At the LDA level, the Al2NP(11-20) surface (P3m1) (slab thickness = 8.7 Å) shows a valence band maximum below the vacuum level of 5.1 eV.
According to MACE-MPA-0+D3(BJ) (machine-learned potential), Ga2TeSe (Cm) has an enthalpy of formation of -0.4 eV/atom.
According to PET-MAD-S 1.6 (machine-learned potential), the (11-20) surface of rhombohedral Al4C3 (R-3m) (5.0 Å film) has a surface energy of 2.1 J m-2.
At the GGA-PBE level, the rutile VO2(001) surface (P4_2/mnm) (slab thickness = 7.0 Å) shows a net magnetization of 0.2 Bohr magnetons per atom.
At the RPBE level, neutral antisite Sc on the Ga sublattice (site 1 of 6) in ScAlGa6O12 (P1) (40-site supercell) shows a calculated largest spacing between adjacent energy levels near the Fermi level of 2.812 eV and a calculated energy gap between occupied and unoccupied states of 2.812 eV.
According to HSE06, MoSeTe (Cm) has a calculated min. direct gap of 1.387 eV.
At the WC level, HfZr3Si3Ge (Pm) shows an atomic volume of 18 Å^3/atom.
According to rVV10, a sheet of tetradymite-type Sb2SeTe2 (R-3m) (3 layers) has a cleavage energy of 0.4 J m-2.
At the LDA level, InTe (I4/mmm) (with +1% equibiaxial strain applied parallel to (001)) shows a N(E) within ~0.4 eV of E_F of 0.426 states/eV per atom.
According to GGA-PBE, Sn substituting for In in CuPt-ordered InAlP2 (R3m) (1/7 substitution) has an energy of substitution of 1.2 eV.
According to GGA-PBE, the Ga5AsSb4(100) surface (Imm2) (slab thickness = 8.7 Å) has a valence band maximum below the vacuum level of 4.6 eV.
According to SevenNet-l3i5 (machine-learned potential), the Ga2Te5(100) surface (I4/m) (slab thickness = 3.9 Å) has a surface energy of 0.1 J m-2.
According to GGA-PBEsol, the WMoN2(11-20) surface (P3m1) (slab thickness = 7.3 Å) has an average nearest-neighbour interatomic distance of 1.975 Å, a film thickness measured between the outermost atomic centers of 6.162 Å and a minimum nearest-neighbour distance of 1.921 Å.
According to PBE+D3(BJ), neutral antisite C on the B sublattice in LiB2C4 (Cmmm) (28-site supercell) has a N(E) within ~0.4 eV of E_F of 0.151 states/eV per atom.
At the GGA-PBEsol level, the MnCo(110) surface (Pm-3m) (slab thickness = 6.0 Å) shows an average nearest-neighbour interatomic distance of 2.379 Å, a film thickness measured between the outermost atomic centers of 4.043 Å and a minimum nearest-neighbour distance of 2.322 Å.
According to MACE-MPA-0 (machine-learned potential), Zr substituting for Hf (site 3 of 4) in Hf4S2Se3Te3 (P3m1) (1 in 12) (remark: doubtful: it includes the strain energy of another functional's geometry) has an energy of substitution of -0.1 eV.
According to MACE-MPA-0+D3(BJ) (machine-learned potential), KLaTi2O6 (I-42m) has an enthalpy of formation of -3.2 eV/atom.
According to HSE06@PBE, a sheet of orthorhombic TlF (Pbcm) (3 layers) has a valence band maximum below the vacuum level of 6.4 eV.
According to GGA-PBE, the tetragonal SrTiO3(100) surface (slab thickness = 8.2 Å) has an electron affinity of 3.6 eV. Measurements on SrTiO3 (Pm-3m) find an electron affinity of 3.9 eV.
According to LDA, TaNbSb2 (Imm2) has an a-axis length of 3.666 Å, a cell length b of 3.689 Å, a c-axis length of 12.05 Å, a density of 10.54 g cm⁻³, an average nearest-neighbour interatomic distance of 2.759 Å and a minimum nearest-neighbour distance of 2.756 Å.
At the GGA-PBE level, the TiGeO4(010) surface (Cmmm) (slab thickness = 13.0 Å) shows a calculated min. direct gap of 1.362 eV.
According to PBE+D3(BJ), a sheet of PtSSe (P21/m) (1 layer) has a valence band maximum below the vacuum level of 5.9 eV.
According to GGA-PBEsol, a sheet of Ta3Se5S has an average nearest-neighbour interatomic distance of 2.525 Å, a height difference Δz between the highest and lowest atoms of 3.332 Å, an a-axis length of 5.921 Å, a mean S–neighbor distance (3 nearest neighbors) of 2.451 Å and a mean Se–neighbor distance (3 nearest neighbors) of 2.586 Å.
At the SevenNet-0+D3(BJ) (machine-learned potential) level, Cs3BrI2 (P4/mmm) shows an enthalpy of formation of -1.9 eV/atom.